First-principles data

We ran DFT (PBE) on the Ni1 Pt1 Te2(11-20) surface (No. 160) (7.8 Å thick) and found that its work function Φ is 4.68 eV. We ran DFT (PBEsol) on the (100) surface of ZrPtSi2 (Pmn21) (6.1 Å film) and found that its work function Φ is 4.34 eV.